Calculated properties

Formula; Space group; System; Theory; Result
Li3Ge; Fm-3m; -; DFT-LDA; "density of electronic states g(E) within roughly 0.2 eV on either side of the Fermi level 0.312 states/eV per atom; mean Fermi velocity ⟨v_F⟩ 7.865 10⁵ m/s"
CaLaZn; I4mm; -; r2SCAN+rVV10; "density of electronic states g(E) within roughly 0.2 eV on either side of the Fermi level 0.854 states/eV per atom; mean Fermi velocity ⟨v_F⟩ 2.844 10⁵ m/s"
Mo₂As₃; C2/m; (001) in-plane biaxial strain of +1.6%; MS-B86bl; density of electronic states g(E) within roughly 0.2 eV on either side of the Fermi level 0.410 states/eV per atom
Fe₆InSi; R3̄m; ferromagnetic order; r2SCAN meta-GGA; "density of electronic states g(E) within roughly 0.2 eV on either side of the Fermi level 0.684 states/eV per atom; spin polarization near E_F -45.88 %; largest single-site spin moment (m_max) 2.617 μB"
Nb₅MoCo₄; P4/mmm; -1.5% equibiaxial strain in (001), other strain components zero; DFT (PBEsol); "density of electronic states g(E) within roughly 0.2 eV on either side of the Fermi level 1.127 states/eV per atom; ΔE vs. the undeformed cell 11.97 meV atom⁻¹; mean in-plane normal stress in the tension-positive convention -8.463 GPa"
Ge₂Sn₇C; Imm2; -; DFT-LDA; density of electronic states g(E) within roughly 0.2 eV on either side of the Fermi level 0.252 states/eV per atom
rhombohedral LiNiO₂; -; at a pressure of 2 GPa; r2SCAN meta-GGA; "density of electronic states g(E) within roughly 0.2 eV on either side of the Fermi level 0.530 states/eV per atom; mean Fermi velocity ⟨v_F⟩ 1.818 10⁵ m/s; spin polarization near E_F 100 %; largest single-site spin moment (m_max) 0.938 μB"
Sn₆NO; R3̄; keeping the V₆NO lattice; HSE06 hybrid DFT; density of electronic states g(E) within roughly 0.2 eV on either side of the Fermi level 0.393 states/eV per atom